First-principles data

Q: What does PET-MAD-S 1.6 (machine-learned potential) give for zinc tungsten nitride (Zn3WN4) (No. 121)?
A: The volume is 12.1 Å³ per atom.

Q: What does PBEsol give for Ba2La2NaAgS6 (Amm2)?
A: The hole mass (harmonic mean over directions) is 1.304 m_e and the highest zone-centre vibration of the computed cell is 309.5 cm⁻¹.

Q: What does PBEsol give for BeSnPAs (No. 24)?
A: The bulk modulus is 72 GPa.

Task: estimate the BEEF-vdW result for Cs2H2SeS (No. 6).
Answer: computed band gap 2.86 eV